[the study of a defect (r²SCAN, against HSE06's band edges)] tetragonal strontium aluminum oxide (Sr12Al14O33) in I-4, no. 82, Mn_{Al}: defect's formation energy in mid-gap, under the growth that favours it = 0.15 eV
[the study of a defect (r²SCAN, against HSE06's band edges)] ilmenite-type ZnTiO3 in R-3, no. 148, Na_{Zn}: defect's formation energy in mid-gap, under the growth that favours it = 0.26 eV